{"compound": "hexagonal GeTiZr", "space_group": "No. 189", "method": "r2SCAN", "cell volume per atom [Å3/atom]": 18.1}
{"compound": "orthorhombic B7Nb3Ni", "space_group": "No. 63", "method": "r2SCAN", "cell volume per atom [Å3/atom]": 9.1}
{"compound": "orthorhombic Ba4MgO8Sb", "space_group": "No. 65", "method": "r2SCAN", "cell volume per atom [Å3/atom]": 16.0}
{"compound": "triclinic Na2O2Ra2S4U", "space_group": "No. 2", "method": "r2SCAN", "cell volume per atom [Å3/atom]": 24.5}